First-principles data

r2SCAN+rVV10 predicts that an I atom (in I3Ti; bonded to Ti, and to Co of the surface) of reacted TiI4 (split into I3Ti (on Co and Si) and I (on Co and Si)) on bare CoSi2(111), ending in a Si-Co-Si trilayer (coverage 0.91 per nm²) (remark: other products may be lower) has a bond distance R(I–Ti) of 2.84 angstrom, an adsorbate–surface I–Co bond length of 2.66 angstrom and a height along the surface normal, measured from the adsorbate-free slab's topmost heavy atom of 2.2 angstrom.
r2SCAN+rVV10 predicts that an I atom (bonded to Ti) of intact adsorbed TiI4 on monoclinic HfO₂(-111) hydroxylated to 2.3 bridged and 2.3 terminal OH groups/nm² (surface concentration Γ = 0.76 nm⁻²) (remark: a bond of the surface opens) has a bond distance R(I–Ti) of 2.67 angstrom and a height along the surface normal, measured from the adsorbate-free slab's topmost heavy atom of 2.9 angstrom.